Simulation summary

Zr$_{6}$C$_{2}$N (space group P4$_{2}$/mnm, #136)
functional: DFT (r2SCAN)
E$_{f}$: -0.92 eV atom⁻¹

In$_{2}$SiS$_{3}$ (space group P-1, #2)
functional: r2SCAN+rVV10
E$_{f}$: -0.58 eV atom⁻¹

Li2CrHf2S6 (space group C2/m)
functional: DFT (r2SCAN)
E$_{f}$: -1.59 eV atom⁻¹

Hf$_{3}$Au$_{4}$Sn$_{4}$ (space group I-42m, #121)
functional: DFT (r2SCAN)
E$_{f}$: -0.43 eV atom⁻¹